DFT results

compound; system; method; result
third intermediate in the aqueous cleavage of the Ta-O bond of TaO(OH)2-OTaO(OH)2 (a cluster model of Ta2O5) by two HF; "3 further explicit waters, etchant at 1 mol/L, its parts already together, a path on which the metal first binds the new group; at this point: with the bond whole and a new group other than water on the metal"; ωB97M-V/SMD//B3LYP-D4; Ta-O Wiberg bond order (bond to the leaving group) 0.46
transition structure of aqueous-phase Ta-O bond cleavage in TaO(OH)2-OTaO(OH)2, a cluster representing Ta2O5, by OH⁻; "6 further explicit waters, etchant at 1 mol/L, hydrolysis; at this point: Ta-O breaks"; ωB97M-V/SMD//B3LYP-D4; "Ta-O Wiberg bond order (bond to the leaving group) 0.06; intrinsic atomic orbital partial charge on the central tantalum atom 1.94 e; IAO charge on the leaving O -0.85 e"
TS3 for Ta–O bond cleavage in TaO(OH)2-OTaO(OH)2 (Ta2O5 cluster model) by aqueous HF2⁻; "1 further explicit water, etchant at 1 mol/L, a path on which the metal first binds the new group; at this point: Ta-O breaks"; ωB97M-V/SMD//B3LYP-D4; "Ta-O Wiberg bond order (bond to the leaving group) 0.04; intrinsic atomic orbital partial charge on the central tantalum atom 2.00 e; IAO charge on the leaving O -0.81 e"